| crystal | space group | method | result |
|---|---|---|---|
| Ba2Cu2CoO2S2 | I4/mmm | r2SCAN | 2p orbital population per O atom (occupied states) 5.2; oxygen 2p band centre (filled states only, valence band top at zero) -3.65 eV; 3p orbital population per S atom (occupied states) 5.1; sulfur 3p band centre (filled states only, valence band top at zero) -3.76 eV |
| CaScAu4Al2 | R-3m | r2SCAN | 3d orbital population per Sc atom (occupied states) 2.0; Sc 3d-band center vs. EF (occupied states) -2.82 eV; 5d orbital population per Au atom (occupied states) 9.7; Au 5d-band center vs. EF (occupied states) -5.23 eV; 3p orbital population per Al atom (occupied states) 2.7; Al 3p-band center vs. EF (occupied states) -3.42 eV |
| C4H7N3O6 | P21/c | r²SCAN+rVV10 | 2p orbital population per N atom (occupied states) 2.8; nitrogen 2p band centre (filled states only, valence band top at zero) -6.10 eV |
| Sc3SnC | Pm-3m | r2SCAN | 2p orbital population per C atom (occupied states) 3.5; C 2p-band center vs. EF (occupied states) -2.98 eV |
| CoZnSb | F-43m | r2SCAN | 3d orbital population per Co atom (occupied states) 8.2; Co 3d-band center vs. EF (occupied states) -1.39 eV; 3d orbital population per Zn atom (occupied states) 10; Zn 3d-band center vs. EF (occupied states) -7.44 eV; 5s orbital population per Sb atom (occupied states) 1.7; Sb 5s-band center vs. EF (occupied states) -10.06 eV |
| Mn4GeC2As | P-6m2 | r2SCAN | 3d orbital population per Mn atom (occupied states) 5.6; Mn 3d-band center vs. EF (occupied states) -3.21 eV; 4s orbital population per Ge atom (occupied states) 1.5; Ge 4s-band center vs. EF (occupied states) -9.38 eV; 4p orbital population per Ge atom (occupied states) 2.9; Ge 4p-band center vs. EF (occupied states) -4.12 eV |
| Y6Ag5Zn | Cmmm | r2SCAN | 4d orbital population per Y atom (occupied states) 2.2; Y 4d-band center vs. EF (occupied states) -1.87 eV; 4d orbital population per Ag atom (occupied states) 9.7; Ag 4d-band center vs. EF (occupied states) -5.25 eV; 3d orbital population per Zn atom (occupied states) 9.9; Zn 3d-band center vs. EF (occupied states) -7.18 eV |
| Zr2MnAl3 | R-3m | r2SCAN | 4d orbital population per Zr atom (occupied states) 3.1; Zr 4d-band center vs. EF (occupied states) -1.58 eV; 3d orbital population per Mn atom (occupied states) 5.6; Mn 3d-band center vs. EF (occupied states) -2.73 eV; 3p orbital population per Al atom (occupied states) 2.4; Al 3p-band center vs. EF (occupied states) -3.13 eV |
| Cs3Ce2SnS6 | C2/m | r²SCAN+rVV10 | 5p orbital population per Cs atom (occupied states) 6.0; Cs 5p-band center vs. EF (occupied states) -9.00 eV; 5d orbital population per Ce atom (occupied states) 2.0; 4f orbital population per Ce atom (occupied states) 1.1; Ce 4f-band center vs. EF (occupied states) -0.79 eV; 5s orbital population per Sn atom (occupied states) 1.9 |
| NiSO4 | P21/m | r²SCAN+U+rVV10 | 3d orbital population per Ni atom (occupied states) 8.2; nickel 3d band centre (filled states only, valence band top at zero) -2.67 eV; 3p orbital population per S atom (occupied states) 1.2; sulfur 3p band centre (filled states only, valence band top at zero) -6.65 eV; 2p orbital population per O atom (occupied states) 4.9; oxygen 2p band centre (filled states only, valence band top at zero) -3.50 eV |
| CdAsBr | P21/m | r²SCAN+rVV10 | 4d orbital population per Cd atom (occupied states) 10; cadmium 4d band centre (filled states only, valence band top at zero) -8.82 eV; 4s orbital population per As atom (occupied states) 1.8; arsenic 4s band centre (filled states only, valence band top at zero) -11.15 eV; 4p orbital population per As atom (occupied states) 3.7; arsenic 4p band centre (filled states only, valence band top at zero) -3.29 eV |
| BaPd6As2 | P4/mmm | r2SCAN | 5p orbital population per Ba atom (occupied states) 6.0; Ba 5p-band center vs. EF (occupied states) -13.98 eV; 4d orbital population per Pd atom (occupied states) 9.3; Pd 4d-band center vs. EF (occupied states) -2.76 eV; 4s orbital population per As atom (occupied states) 1.7; As 4s-band center vs. EF (occupied states) -11.53 eV |
| CeScNi2Ge2 | P-3m1 | r2SCAN | 3d orbital population per Ni atom (occupied states) 8.9; Ni 3d-band center vs. EF (occupied states) -1.91 eV; 4s orbital population per Ge atom (occupied states) 1.4; Ge 4s-band center vs. EF (occupied states) -8.90 eV; 4p orbital population per Ge atom (occupied states) 3.2; Ge 4p-band center vs. EF (occupied states) -2.78 eV |
| MgTlBi | Pnma | r²SCAN+rVV10 | 6s orbital population per Tl atom (occupied states) 1.8; thallium 6s band centre (filled states only, valence band top at zero) -5.52 eV; 6p orbital population per Tl atom (occupied states) 1.4; 6s orbital population per Bi atom (occupied states) 1.8; bismuth 6s band centre (filled states only, valence band top at zero) -10.58 eV; 6p orbital population per Bi atom (occupied states) 4.2 |
| Mg2ZrIn | P4/mmm | r2SCAN | 4d orbital population per Zr atom (occupied states) 3.6; Zr 4d-band center vs. EF (occupied states) -1.36 eV; 5s orbital population per In atom (occupied states) 1.4; In 5s-band center vs. EF (occupied states) -5.86 eV; 5p orbital population per In atom (occupied states) 3.0; In 5p-band center vs. EF (occupied states) -2.32 eV |
| Ca2Au7Ge2 | C2/m | r2SCAN | 5d orbital population per Au atom (occupied states) 9.7; Au 5d-band center vs. EF (occupied states) -4.68 eV; 4s orbital population per Ge atom (occupied states) 1.7; Ge 4s-band center vs. EF (occupied states) -8.74 eV; 4p orbital population per Ge atom (occupied states) 3.2; Ge 4p-band center vs. EF (occupied states) -3.60 eV |
| PtGaCrO6 | P42nm | r2SCAN | 5d orbital population per Pt atom (occupied states) 7.4; Pt 5d-band center vs. EF (occupied states) -4.47 eV; 4s orbital population per Ga atom (occupied states) 0.5; Ga 4s-band center vs. EF (occupied states) -6.73 eV; 4p orbital population per Ga atom (occupied states) 0.7; Ga 4p-band center vs. EF (occupied states) -5.04 eV |
| Ni15Zn4Ge | P4/mmm | r2SCAN | 3d orbital population per Ni atom (occupied states) 8.9; Ni 3d-band center vs. EF (occupied states) -1.91 eV; 3d orbital population per Zn atom (occupied states) 10; Zn 3d-band center vs. EF (occupied states) -7.26 eV; 4s orbital population per Ge atom (occupied states) 1.5; Ge 4s-band center vs. EF (occupied states) -9.79 eV |
| Rh6Zn5Ga | Cmmm | r2SCAN | 4p orbital population per Ga atom (occupied states) 2.4; Ga 4p-band center vs. EF (occupied states) -3.80 eV |
| PtPb3Bi | P42/mnm | r²SCAN+rVV10 | 6s orbital population per Bi atom (occupied states) 1.8; Bi 6s-band center vs. EF (occupied states) -10.95 eV; 6p orbital population per Bi atom (occupied states) 3.0; Bi 6p-band center vs. EF (occupied states) -3.01 eV |
| C8H5F3N2O | P-1 | r²SCAN+rVV10 | 2p orbital population per C atom (occupied states) 2.4; carbon 2p band centre (filled states only, valence band top at zero) -5.56 eV; 1s orbital population per H atom (occupied states) 0.6; hydrogen 1s band centre (filled states only, valence band top at zero) -5.76 eV; 2p orbital population per O atom (occupied states) 4.7; oxygen 2p band centre (filled states only, valence band top at zero) -3.20 eV |
| Ti4Te5S | C2/m | r2SCAN | 3p orbital population per S atom (occupied states) 4.5; S 3p-band center vs. EF (occupied states) -6.23 eV |
| Ba7Ga(BO3)6 | R-3 | r2SCAN | 5p orbital population per Ba atom (occupied states) 5.9; Ba 5p-band center vs. EF (occupied states) -10.45 eV; 4s orbital population per Ga atom (occupied states) 0.5; Ga 4s-band center vs. EF (occupied states) -6.96 eV; 4p orbital population per Ga atom (occupied states) 0.8; Ga 4p-band center vs. EF (occupied states) -4.88 eV |
| Zn3Ga4Al | R-3m | r2SCAN | 3p orbital population per Al atom (occupied states) 1.9; Al 3p-band center vs. EF (occupied states) -4.60 eV |
| La2Rh6GeB | Pmmn | r2SCAN | 4s orbital population per Ge atom (occupied states) 1.3; Ge 4s-band center vs. EF (occupied states) -9.62 eV; 4p orbital population per Ge atom (occupied states) 2.8; Ge 4p-band center vs. EF (occupied states) -3.70 eV; 2p orbital population per B atom (occupied states) 2.3; B 2p-band center vs. EF (occupied states) -4.43 eV |
| Zr2NiCu3Al2 | P3m1 | r2SCAN | 3p orbital population per Al atom (occupied states) 2.6; Al 3p-band center vs. EF (occupied states) -2.97 eV |
| GdIr2B2 | Fddd | r2SCAN | 5d orbital population per Gd atom (occupied states) 1.9; Gd 5d-band center vs. EF (occupied states) -3.38 eV; 4f orbital population per Gd atom (occupied states) 7.1; Gd 4f-band center vs. EF (occupied states) -5.70 eV; 5d orbital population per Ir atom (occupied states) 7.8; Ir 5d-band center vs. EF (occupied states) -4.17 eV |
| Tb2MgPd2 | P4/mbm | r2SCAN | 5d orbital population per Tb atom (occupied states) 2.2; Tb 5d-band center vs. EF (occupied states) -2.29 eV; 4d orbital population per Pd atom (occupied states) 9.3; Pd 4d-band center vs. EF (occupied states) -3.52 eV |
| Ba3In8Ge3 | Immm | r2SCAN | 4s orbital population per Ge atom (occupied states) 1.7; Ge 4s-band center vs. EF (occupied states) -7.76 eV; 4p orbital population per Ge atom (occupied states) 2.7; Ge 4p-band center vs. EF (occupied states) -2.55 eV |
| Mg5TiRh6 | Cmmm | r2SCAN | 3d orbital population per Ti atom (occupied states) 2.7; Ti 3d-band center vs. EF (occupied states) -2.54 eV; 4d orbital population per Rh atom (occupied states) 8.7; Rh 4d-band center vs. EF (occupied states) -2.11 eV |
| C36H16F10O2 | P-1 | r²SCAN+rVV10 | 2p orbital population per F atom (occupied states) 5.1; fluorine 2p band centre (filled states only, valence band top at zero) -6.37 eV |
| AgHg2BS4 | Pmn21 | r2SCAN | 4d orbital population per Ag atom (occupied states) 9.9; silver 4d band centre (filled states only, valence band top at zero) -2.91 eV; 5d orbital population per Hg atom (occupied states) 9.9; mercury 5d band centre (filled states only, valence band top at zero) -6.58 eV; 2p orbital population per B atom (occupied states) 2.3; 3p orbital population per S atom (occupied states) 4.7 |